First-principles data

rVV10 run on At2FLa [R3m, no. 160], 2D sheet, 3 monolayers finished: computed band gap = 1.95 eV
HSE06 hybrid DFT run on Br6Na3Sc(0001) slab [P-31c, no. 163], thickness t = 6.5 Å finished: computed band gap = 5.00 eV
HSE06 hybrid DFT run on Ir2Rh [P4/mmm], (110) surface, 7.6 Å film finished: computed band gap = 0.00 eV
HSE06 hybrid DFT run on AuMoTi2(110) slab [Fm-3m, no. 225], thickness t = 6.7 Å finished: computed band gap = 0.00 eV
HSE06+D3 run on PtS6Sn2 [C2/m, no. 12] finished: computed band gap = 2.31 eV
HSE06 hybrid DFT run on Cd5S4Se [R-3m], (11-20) surface, 3.8 Å film finished: computed band gap = 1.88 eV
HSE06 hybrid DFT run on NaAuC2 [P4/mmm] finished: computed band gap = 2.02 eV
HISS run on CaS5Sn2 [Pmmn, no. 59] finished: computed band gap = 2.71 eV